Calculations on TiCuGa (P-6m2, no. 187) with r2SCAN yield a volume per atom of 14.4 A^3/atom.

With r2SCAN, we obtain for In2Ga (I4/mcm, no. 140) a volume per atom of 23.8 A^3/atom.

Calculations on Y8CAs3Se4 (R-3m, no. 166) with r2SCAN yield a volume per atom of 23.4 A^3/atom.

With r2SCAN, we obtain for Ti2MnNiIr2Ga2 (P-4m2, no. 115) a volume per atom of 13.9 A^3/atom.

Calculations on Na2PbPuCl8 (P2/m) with r²SCAN+rVV10 yield a volume per atom of 28.2 A^3/atom.

With r2SCAN, we obtain for Y2MgIn3 (Fmmm, no. 69) a volume per atom of 25.1 A^3/atom.

With r2SCAN, we obtain for AgCoS2 (P63/mmc, no. 194) a volume per atom of 17.2 A^3/atom.

Calculations on BaCrV2O8 (P-3m1) with r²SCAN+U yield a volume per atom of 15.1 A^3/atom.